1. aqueous [Fe(C2H4NO2)2(H2O)2]⁺, octahedral, sextet, ligand bound by 2 amine N and 2 carboxyl O; ligand, in any protonation state: glycinate: ωB97M-V/SMD//B3LYP-D4 with no outer waters Wiberg bond order of the Fe–O(carboxyl) bond 0.37, Fe–N(amine) Wiberg bond index 0.26, Wiberg index of the iron–water bond 0.20
2. monocation [Fe(C$_2$H$_3$O$_2$)$_2$(H$_2$O)$_4$]⁺ in water solution, octahedral, sextet, ligand bound by 2 carboxyl O; ligand, in any protonation state: acetate: ωB97M-V/SMD//B3LYP-D4 with no outer waters Wiberg bond order of the Fe–O(carboxyl) bond 0.36, Fe–O$_w$ Wiberg bond index (min) 0.20, maximum Fe–OH₂ Wiberg bond index 0.25